1. chalcopyrite BCuSe₂ (space group I4̄2d, #122), Te_Cu, substitution level 1/10: r²SCAN+rVV10 (remark: doubtful: it includes the strain energy of another functional's geometry) ΔE_sub 3.84 eV